Formula  System  Theory  Remark  Quadrupole coupling eQVzz/h of ⁵⁹Co [MHz]
GaAs  Co at an interstitial site, charge +1, spin 1, about Td symmetry, nucleus: Co with 4 Ga at 2.57 Å and 6 As at 2.83 Å, part of the defect and with the most spin  r²SCAN on HSE06 geometries  not checked against measurements  0.00